orthorhombic PtMg$_4$La [Pmma, orthorhombic] | r²SCAN | Bader partial charge averaged over La sites: 1.09 e | Bader partial charge averaged over Mg sites: 0.80 e | Bader partial charge averaged over Pt sites: -4.31 e
B2 CaO | r²SCAN | Bader partial charge averaged over Ca sites: 1.51 e | Bader partial charge averaged over O sites: -1.51 e
orthorhombic NiMn$_3$V$_4$ [Pmmm, orthorhombic] | r²SCAN | Bader partial charge averaged over V sites: 0.70 e | Bader partial charge averaged over Mn sites: -0.57 e | Bader partial charge averaged over Ni sites: -1.07 e
Hf3Ni3As4 [I-43d] | r²SCAN | Bader partial charge averaged over Hf sites: 1.79 e | Bader partial charge averaged over Ni sites: -0.61 e | Bader partial charge averaged over As sites: -0.89 e
Ba2Ag4InGa3 [P-4m2] | r²SCAN | Bader partial charge averaged over Ba sites: 1.28 e | Bader partial charge averaged over Ag sites: -0.59 e | Bader partial charge averaged over In sites: 0.04 e | Bader partial charge averaged over Ga sites: -0.08 e
Ce4Ga2O4S5 [P1] | r²SCAN | Bader partial charge averaged over Ce sites: 2.16 e | Bader partial charge averaged over Ga sites: 0.98 e | Bader partial charge averaged over O sites: -1.26 e | Bader partial charge averaged over S sites: -1.12 e
tetragonal AgCs$_3$F$_6$ [I4/mmm, tetragonal] | r²SCAN | Bader partial charge averaged over Cs sites: 0.92 e | Bader partial charge averaged over Ag sites: 1.52 e | Bader partial charge averaged over F sites: -0.71 e
monoclinic CaAgScTe3 [C2/m, monoclinic] | r²SCAN+rVV10 | Bader partial charge averaged over Ag sites: 0.09 e | Bader partial charge averaged over Ca sites: 1.49 e | Bader partial charge averaged over Sc sites: 1.70 e | Bader partial charge averaged over Te sites: -1.09 e
hexagonal Zr$_5$Ge$_3$B [P6$_3$/mcm, hexagonal] | r²SCAN | Bader partial charge averaged over Zr sites: 1.35 e | Bader partial charge averaged over Ge sites: -1.69 e | Bader partial charge averaged over B sites: -1.69 e
cubic Ga$_8$PtO$_8$ [Fm$\bar{3}$m, cubic] | r²SCAN | Bader partial charge averaged over Pt sites: -1.47 e | Bader partial charge averaged over Ga sites: 1.52 e | Bader partial charge averaged over O sites: -1.33 e
monoclinic Sn$_3$In$_2$Ba [C2/m, monoclinic] | r²SCAN | Bader partial charge averaged over Ba sites: 1.24 e | Bader partial charge averaged over In sites: -0.13 e | Bader partial charge averaged over Sn sites: -0.33 e
monoclinic C$_8$H$_3$Cl$_2$CuNO$_4$ [P2$_1$/c, monoclinic] | r²SCAN+rVV10 | Bader partial charge averaged over Cu sites: 1.28 e | Bader partial charge averaged over C sites: 0.59 e | Bader partial charge averaged over O sites: -1.15 e | Bader partial charge averaged over N sites: -1.39 e | Bader partial charge averaged over H sites: 0.13 e | Bader partial charge averaged over Cl sites: -0.20 e
Hf3ZrPd12 [P4/mmm] | r²SCAN | Bader partial charge averaged over Hf sites: 1.85 e | Bader partial charge averaged over Zr sites: 1.81 e | Bader partial charge averaged over Pd sites: -0.61 e
trigonal HgSb$_2$I$_6$ [P$\bar{3}$1m, trigonal] | r²SCAN+rVV10 | Bader partial charge averaged over Hg sites: 0.01 e | Bader partial charge averaged over Sb sites: 1.03 e | Bader partial charge averaged over I sites: -0.34 e
RbEuZrF7 [Cmcm] | r²SCAN | Bader partial charge averaged over Rb sites: 0.93 e | Bader partial charge averaged over Eu sites: 1.75 e | Bader partial charge averaged over Zr sites: 2.86 e | Bader partial charge averaged over F sites: -0.79 e
orthorhombic ZnGeAsP [I2$_1$2$_1$2$_1$, orthorhombic] | r²SCAN | Bader partial charge averaged over Zn sites: 0.62 e | Bader partial charge averaged over Ge sites: 0.64 e | Bader partial charge averaged over As sites: -0.55 e | Bader partial charge averaged over P sites: -0.71 e
orthorhombic SnY$_2$As [Cmcm, orthorhombic] | r²SCAN+rVV10 | Bader partial charge averaged over Y sites: 1.67 e | Bader partial charge averaged over Sn sites: -1.43 e | Bader partial charge averaged over As sites: -1.92 e
orthorhombic Al$_6$YCa [Pmm2, orthorhombic] | r²SCAN | Bader partial charge averaged over Ca sites: 1.27 e | Bader partial charge averaged over Y sites: 1.43 e | Bader partial charge averaged over Al sites: -0.45 e
TaFeCoGa [F-43m] | r²SCAN | Bader partial charge averaged over Ta sites: 1.03 e | Bader partial charge averaged over Fe sites: -0.46 e | Bader partial charge averaged over Co sites: -0.57 e | Bader partial charge averaged over Ga sites: 0.00 e
rhombohedral Ni$_2$LaCa [R3m, rhombohedral] | r²SCAN+rVV10 | Bader partial charge averaged over Ca sites: 1.19 e | Bader partial charge averaged over La sites: 0.67 e | Bader partial charge averaged over Ni sites: -0.93 e
monoclinic C$_7$H$_7$LiO$_4$ [P2$_1$/c, monoclinic] | r²SCAN+rVV10 | Bader partial charge averaged over Li sites: 0.90 e | Bader partial charge averaged over H sites: 0.30 e | Bader partial charge averaged over C sites: 0.30 e | Bader partial charge averaged over O sites: -1.29 e
triclinic C$_9$H$_{13}$NO$_{10}$ [P$\bar{1}$, triclinic] | r²SCAN+rVV10 | Bader partial charge averaged over C sites: 0.89 e | Bader partial charge averaged over H sites: 0.45 e | Bader partial charge averaged over O sites: -1.25 e | Bader partial charge averaged over N sites: -1.36 e
cubic Ca$_3$SiO [Pm$\bar{3}$m, cubic] | r²SCAN | Bader partial charge averaged over Ca sites: 1.37 e | Bader partial charge averaged over Si sites: -2.55 e | Bader partial charge averaged over O sites: -1.55 e
orthorhombic CdHg$_2$Te$_2$S [Cmc2$_1$, orthorhombic] | r²SCAN+rVV10 | Bader partial charge averaged over Hg sites: 0.28 e | Bader partial charge averaged over Cd sites: 0.78 e | Bader partial charge averaged over Te sites: -0.29 e | Bader partial charge averaged over S sites: -0.76 e
monoclinic Ti$_3$Hf$_2$Si$_4$ [P2$_1$/c, monoclinic] | r²SCAN | Bader partial charge averaged over Hf sites: 1.42 e | Bader partial charge averaged over Ti sites: 1.20 e | Bader partial charge averaged over Si sites: -1.61 e
monoclinic DyTl$_3$Sb$_2$S$_6$ [C2/m, monoclinic] | r²SCAN+rVV10 | Bader partial charge averaged over Tl sites: 0.60 e | Bader partial charge averaged over Dy sites: 1.93 e | Bader partial charge averaged over Sb sites: 1.30 e | Bader partial charge averaged over S sites: -1.05 e
orthorhombic InCo$_2$Y$_6$ [Immm, orthorhombic] | r²SCAN | Bader partial charge averaged over Y sites: 1.08 e | Bader partial charge averaged over Co sites: -2.02 e | Bader partial charge averaged over In sites: -2.41 e
Y3RuIn3Sn2 [P-62m] | r²SCAN | Bader partial charge averaged over Y sites: 1.61 e | Bader partial charge averaged over Ru sites: -1.39 e | Bader partial charge averaged over In sites: -0.13 e | Bader partial charge averaged over Sn sites: -1.52 e
tetragonal Zn$_4$AgRh$_3$ [P4/mmm, tetragonal] | r²SCAN | Bader partial charge averaged over Rh sites: -0.51 e | Bader partial charge averaged over Ag sites: -0.19 e | Bader partial charge averaged over Zn sites: 0.43 e
tetragonal Ca$_4$PS$_2$Cl [I4/mmm, tetragonal] | r²SCAN | Bader partial charge averaged over Ca sites: 1.50 e | Bader partial charge averaged over P sites: -2.02 e | Bader partial charge averaged over S sites: -1.54 e | Bader partial charge averaged over Cl sites: -0.89 e
hexagonal Fe$_4$Zr$_3$Ge$_2$ [P$\bar{6}$2m, hexagonal] | r²SCAN | Bader partial charge averaged over Zr sites: 1.48 e | Bader partial charge averaged over Fe sites: -0.34 e | Bader partial charge averaged over Ge sites: -1.54 e
rhombohedral Pt$_8$MgSr$_3$ [R3m, rhombohedral] | r²SCAN | Bader partial charge averaged over Sr sites: 1.38 e | Bader partial charge averaged over Mg sites: 1.58 e | Bader partial charge averaged over Pt sites: -0.71 e